{"compound": "Sb6SeTe8", "space_group": "P1", "system": "neutral point defect V_Sb (site 1 of 6), 30-atom simulation cell", "method": "PBE+D3(BJ)", "remark": "doubtful", "total spin moment ms of the cell [μ_B]": 0.000, "largest local magnetic moment (spin contribution) [μ_B]": 0.000}